First-principles data

* HfZrSi2S2 (space group Imma): PW91 (remark: doubtful: it includes the strain energy of another functional's geometry) energy of mixing from ZrSiS and HfSiS in the P4/nmm structure -0.201 meV/atom